Crystal & Symmetry & Case & Method & Result \\
\hline
orthorhombic Sc$_{7}$Cu$_{2}$Te$_{2}$ (scandium copper telluride) & Imm2, No. 44 & - & r2SCAN meta-GGA & maximum on-site magnetic moment 0.17 Bohr magnetons; J$_{s}$ 0.09 T; absolute DOS spin polarization at E$_{F}$ 18 % \\
trigonal Sr$_{3}$Au$_{2}$Zn$_{2}$As$_{4}$ (strontium gold zinc arsenide) & P-3m1, No. 164 & - & r2SCAN meta-GGA & theoretical density 6.85 g cm⁻³; E$_{compound}$ − E$_{competing}$ phases 20 meV atom⁻¹; E$_{coh}$ 3.35 eV per atom; electronic density of states at the Fermi level N(E$_{F}$) 0.03 per eV per atom \\
orthorhombic Cs$_{2}$V$_{4}$O$_{11}$ (cesium vanadium oxide) & Pmm2, No. 25 & - & r²SCAN+rVV10 & ΔH$_{f}$ -2.58 eV per atom \\
monoclinic AcICl$_{3}$ & P2$_{1}$, No. 4 & - & HSE06 hybrid DFT & theoretical E$_{g}$ 2.38 eV \\
orthorhombic NaPdTl intermetallic & Pmmm, No. 47 & no spin & r2SCAN meta-GGA & theoretical density 7.56 g cm⁻³; electronic density of states at the Fermi level N(E$_{F}$) 0.40 per eV per atom \\
monoclinic Ba$_{2}$Ag$_{2}$PdS$_{4}$ (barium silver palladium sulfide) & C2/m, No. 12 & - & HSE06 hybrid DFT & theoretical E$_{g}$ 2.47 eV \\
P2-NaCoO2 & P63/mmc & - & r²SCAN+U & theoretical density 5.06 g cm⁻³; E$_{compound}$ − E$_{competing}$ phases 13 meV atom⁻¹ \\
U2WOs2 & Cmcm & - & r2SCAN meta-GGA & ΔH$_{f}$ -0.08 eV per atom \\
cubic KSnAs (potassium tin arsenide) & P-43m, No. 215 & - & r2SCAN meta-GGA & net magnetic moment μ 0.00 μ_B/atom \\
monoclinic ScFe$_{6}$Co$_{6}$ intermetallic & C2/m, No. 12 & transition: Curie & PBE force theorem, Monte Carlo & Curie temperature T$_{C}$ from force-theorem exchange parameters 1577 K \\
trigonal Cr$_{3}$TeBr$_{7}$ & P3m1, No. 156 & - & r²SCAN+rVV10 & theoretical density 4.77 g cm⁻³; E$_{compound}$ − E$_{competing}$ phases 12 meV atom⁻¹; E$_{coh}$ 3.17 eV per atom \\
Na2Ba2ZrO5 & P4/mmm & - & r2SCAN meta-GGA & ΔH$_{f}$ -2.68 eV per atom \\